Calculated properties

PBEsol on HSE06 geometries run on IGZO (InGaZnO₄) (P2/m), missing Zn atom, S = 1/2 center in charge state +1, symmetry close to C1, host with ordered rows of Ga and Zn (remark: the state is in doubt) finished: net spin on all the Ga atoms = 0.00 electrons, net spin on all the In atoms = 0.01 electrons, net spin on all the O atoms = 0.97 electrons, net spin on all the Zn atoms = 0.03 electrons